First-principles data

At the r2SCAN level, Zr monovacancy in a-Ru50Zr50 (unweighted average over sites) (remark: not checked against measurements; a learned potential made the glass; only 1 site gave a value; sites were chosen for an easy hop of the host's atom) shows a barrier for a nearby zirconium atom to jump into the vacant site of 0.35 eV.